{"formula": "Cu2Ni2Ti", "sg": "Immm", "xc": "r2SCAN meta-GGA", "elastic tensor component C44 [GPa]": 90.5, "elastic tensor component C55 [GPa]": 81.2, "elastic tensor component C66 [GPa]": 121}
{"formula": "Pd3Pt2Y", "sg": "R-3m", "xc": "r2SCAN meta-GGA", "DOS at the Fermi level [per eV per atom]": 0.60}
{"formula": "BaMoN4Sr2", "sg": "Pmn21", "xc": "r2SCAN meta-GGA", "V_zz(Ba) [×10²¹ V/m²]": -5.76, "EFG asymmetry parameter η at the Ba site": 0.86, "Ba NQCC (absolute value) [MHz]": 32.9, "highest pure quadrupole resonance frequency of barium [MHz]": 18.3, "V_zz(Sr) [×10²¹ V/m²]": 4.05, "EFG asymmetry parameter η at the Sr site": 0.25}
{"formula": "CaF6LiMo", "sg": "P42nm", "xc": "r2SCAN+U", "ΔE_hull [meV/atom]": 24, "mass density [g/cm^3]": 3.54}
{"formula": "La6RhIr2N", "sg": "R3", "xc": "r2SCAN meta-GGA", "DOS at the Fermi level [per eV per atom]": 0.35}
{"formula": "I2MgN2", "sg": "C2/m", "xc": "r2SCAN+rVV10", "atomic volume [Å³ per atom]": 29.9}
{"formula": "Hf2Ir3Si", "sg": "R-3m", "xc": "r2SCAN meta-GGA", "DOS at the Fermi level [per eV per atom]": 0.44}
{"formula": "Co2La3Sn3", "sg": "C2/m", "xc": "r2SCAN meta-GGA", "average Bader volume of La [Å3]": 23.8, "average Bader volume of Co [Å3]": 17.1, "average Bader volume of Sn [Å3]": 30.9}
{"formula": "Cl8Na2PbU", "sg": "P2/m", "xc": "r2SCAN+U", "N_V (300 K) [per cm³]": 1.1e+20, "splitting between the top valence band and the next same-spin band [eV]": 0.23, "energy separation between the spin-up and spin-down valence-band maxima [eV]": 0.04}
{"formula": "Al12La2Pd7", "sg": "P-6", "xc": "r2SCAN meta-GGA", "G-modulus [GPa]": 49.4, "E [GPa]": 130, "ν": 0.32, "mass density [g/cm^3]": 6.19, "bulk modulus −V(∂P/∂V) [GPa]": 119, "universal anisotropy index A^U": 0.23}
{"formula": "Sr2ZnBiN", "sg": "P4/mmm", "xc": "r2SCAN meta-GGA", "ħω_p [eV]": 2.31, "root-mean-square Fermi velocity [×10⁵ m/s]": 5.53, "product of resistivity and mean free path [×10⁻¹⁶ Ω m²]": 56.8, "ħω_p,min [eV]": 1.52, "ħω_p (max) [eV]": 3.38, "electrical resistivity times electron mean free path (ρ·λ) for transport along the best axis [×10⁻¹⁶ Ω m²]": 31.6}
{"formula": "Cl8Co2Cs3Rb", "sg": "P-3m1", "xc": "r2SCAN+U+rVV10 shifted to the HSE06 gap", "photon energy at which the direct absorption coefficient reaches 1 μm⁻¹ [eV]": 4.74, "calculated absorption threshold measured from the band-gap energy [eV]": 0.08, "photon energy at which the direct absorption coefficient reaches 10 μm⁻¹ [eV]": 5.03, "direct absorption coefficient at 589 nm [per μm]": 0.00, "ideal solar cell efficiency η (thickness L = 0.5 μm, direct absorption) [%]": 0.0}
{"formula": "As2Ba6PTe", "sg": "P21/c", "xc": "r2SCAN+rVV10", "net spin moment [μ_B/atom]": 0.10}
{"formula": "YbTl3", "sg": "Pm-3m", "xc": "r2SCAN meta-GGA", "unscreened Drude plasma energy [eV]": 6.99, "lowest bulk plasmon energy [eV]": 10.48, "plasmonic FOM (−Re ε/Im ε) at 633 nm": 2.4, "fraction of incident sunlight absorbed by an opaque specimen [%]": 16, "fraction of daylight transmitted by a 10-nm-thick film [%]": 31, "average interband contribution to Im(ε) in the 800–2500 nm range": 62}
{"formula": "Li5Mn3Fe2O10", "sg": "P-1", "xc": "r2SCAN+U", "Mn 3d orbital occupancy per atom": 4.9, "mean energy of the filled manganese 3d states measured from the valence band edge [eV]": -3.79, "Fe 3d orbital occupancy per atom": 5.7, "mean energy of the filled iron 3d states measured from the valence band edge [eV]": -6.07, "O 2p orbital occupancy per atom": 5.2, "mean energy of the filled oxygen 2p states measured from the valence band edge [eV]": -3.36}
{"formula": "FLiN3Sr2Ta", "sg": "Pbca", "xc": "r2SCAN meta-GGA", "E_g (r2SCAN, no SOC) [eV]": 3.40}
{"formula": "CsHg2I6U", "sg": "R-3", "xc": "HSE06 hybrid DFT", "magnitude of the largest U magnetic moment within atomic spheres [Bohr magnetons]": 1.40}
{"formula": "CuF8NaPd2", "sg": "C2/m", "xc": "r2SCAN+U", "E_form [eV/atom]": -1.80}
{"formula": "PtSb2", "sg": "Pnnm", "xc": "r2SCAN meta-GGA", "G-modulus [GPa]": 58.7, "E [GPa]": 150, "ν": 0.28, "mass density [g/cm^3]": 10.2, "bulk modulus −V(∂P/∂V) [GPa]": 112, "universal anisotropy index A^U": 0.67, "expt.": "PtSb2 (geversite, Pa-3): density 10.91 g/cm³ (from X-ray cell)"}
{"formula": "AuBa6PtRh2", "sg": "R3", "xc": "r2SCAN meta-GGA", "calculated band gap E_g [eV]": 0.00}
{"formula": "Co3Fe3Si2", "sg": "Pmmm", "xc": "r2SCAN meta-GGA", "absorptive part of the interband relative permittivity at 0.5 eV": 36, "absorptive part of the interband relative permittivity at 0.75 eV": 36, "absorptive part of the interband relative permittivity at 1 eV": 27, "absorptive part of the interband relative permittivity at 1.25 eV": 24, "absorptive part of the interband relative permittivity at 1.5 eV": 21, "absorptive part of the interband relative permittivity at 2 eV": 25}
{"formula": "USn2Cl8", "sg": "C2/m", "case": "119Sn Mössbauer spectrum", "xc": "r2SCAN+rVV10", "Sn isomer shift δ (vs. CaSnO3 or SnO2) [mm/s]": 4.00, "Sn quadrupole splitting [mm/s]": 0.86, "V_zz(Sn) [×10²¹ V/m²]": -10.3, "EFG asymmetry parameter η at the Sn site": 0.18}
{"formula": "Cd2Cs3Pb2Rb", "sg": "Pm", "xc": "r2SCAN meta-GGA", "atomic volume [Å³ per atom]": 46.8}
{"formula": "As2Pd3Ru", "sg": "Ibam", "xc": "r2SCAN meta-GGA", "absorption cross section per unit volume of a small sphere in water from 400 to 700 nm [μm²/μm³]": 14, "absorption cross section per unit volume of a small sphere in water from 700 to 1350 nm [μm²/μm³]": 3.6}
{"formula": "FeHf2Ni9", "sg": "P4/mmm", "xc": "r2SCAN meta-GGA", "logarithmic derivative of the magnetic moment with respect to volume": 0.55, "bulk modulus −V(∂P/∂V) [GPa]": 201}
{"formula": "AlTa3V8", "sg": "R3m", "xc": "r2SCAN meta-GGA", "N(E_F) with SOC [per eV per atom]": 1.04, "cohesive energy per atom with spin-orbit coupling (SOC) [eV/atom]": 5.35}
{"formula": "Ca2PbS4Sn", "sg": "P2/m", "xc": "r2SCAN meta-GGA", "NN Ca–S separation [Å]": 2.85, "NN Sn–S separation [Å]": 2.95, "NN Pb–S separation [Å]": 2.98}
{"formula": "La2MgOY", "sg": "P4/mmm", "xc": "r2SCAN+rVV10", "NN Y–O separation [Å]": 2.36, "NN La–O separation [Å]": 2.59, "NN La–Mg separation [Å]": 3.50}
{"formula": "Ag2F7Hg2Rb", "sg": "Immm", "xc": "r2SCAN meta-GGA", "F 2p orbital occupancy per atom": 5.7, "mean energy of the filled fluorine 2p states measured from the valence band edge [eV]": -3.76}
{"formula": "CoFe3Y2", "sg": "R-3m", "xc": "r2SCAN meta-GGA", "maximum ρλ over the transport axes [×10⁻¹⁶ Ω m²]": 28.4, "spin polarization P of the electric current [%]": 51}
{"formula": "Nb2O7Ra2", "sg": "Cmc21", "xc": "r2SCAN meta-GGA", "calculated band gap E_g [eV]": 3.40}
{"formula": "B2Fe2Y", "sg": "I4/mmm", "xc": "r2SCAN meta-GGA", "Y magnetic moment [Bohr magnetons]": -0.07, "Fe magnetic moment [Bohr magnetons]": 1.69, "B magnetic moment [Bohr magnetons]": -0.14}